DFT results

Formula, Space group, Method, Phonon energy below which half of the resistivity at 77 K lies [meV]
Nb3Ba4O10, No. 139, DFT (r2SCAN), 13
Ru2Y3Ge3, No. 63, DFT (r2SCAN), 14
YHg3, P63/mmc, PBEsol with spin–orbit coupling, 6.0
alpha-tantalum hemicarbide, No. 164, DFT (r2SCAN), 17